O vacancy in the vicinity of the a-InGaZnO4/a-SiO2 interface (model no. 2), a-SiO2 side, 5.7 Å from interface 2, site with 2 Si nearest neighbors
functional: r²SCAN
remark: one site in one model; one charge is only metastable; not converged with the cell's size; the same calculation in HSE06 missed its lab check
transition level above valence band of amorphous InGaZnO4 (+2/+1): 1.81 eV
transition level above valence band of amorphous InGaZnO4 (+1/0): 1.70 eV

Cu on Ga's site with added H near the interface of amorphous Al2O3 on amorphous InGaZnO4, 1.9 Å into the amorphous InGaZnO4 from interface 1
functional: HSE
remark: one site in one model; the glass itself may hold the carrier; includes a wider rearrangement of the stack; its depth differs with its charge; this method missed its lab check
transition level above valence band of amorphous InGaZnO4 (+3/0): 0.94 eV